Calculated properties

## SnC2O6 in C222
DFT (PBEsol) results
density ρ: 3.657 g/cc
average nearest-neighbor distance: 1.442 Å
unit-cell parameter a: 4.438 Å
b lattice parameter: 8.859 Å
c: 5.513 Å
average C-site bond length (4 nearest neighbors): 1.391 Å

## YPb2TaO6 in Pmm2
r2SCAN meta-GGA results
density ρ: 8.287 g/cc
average nearest-neighbor distance: 2.061 Å
unit-cell parameter a: 4.010 Å
b lattice parameter: 8.063 Å
c: 4.835 Å
average Y-site bond length (6 nearest neighbors): 2.273 Å